First-principles data

- F1 La1 S1 (P63/mmc, #194), neutral S vacancy defect, 24 atoms per supercell: EV93 total magnetic moment per cell 0.004 Bohr magnetons, largest on-site spin moment 0.001 Bohr magnetons
- ordered Cs0.5Rb0.5S (Imm2, #44), neutral Rb vacancy defect, 32 atoms per supercell: LDA (remark: doubtful) total magnetic moment per cell 0.000 Bohr magnetons, largest on-site spin moment 0.000 Bohr magnetons
- magnesium iron bismuth oxide (MgFeBi2O6) (R3, #146), Li-for-Mg substitution, 1 out of 4: HSE06 total magnetic moment per cell 9 Bohr magnetons, largest on-site spin moment 2.749 Bohr magnetons
- enargite Cu3AsS4, Fe-for-Cu substitution (site 1 of 2), 1 out of 12: r2SCAN+rVV10 total magnetic moment per cell 3.063 Bohr magnetons, largest on-site spin moment 3.172 Bohr magnetons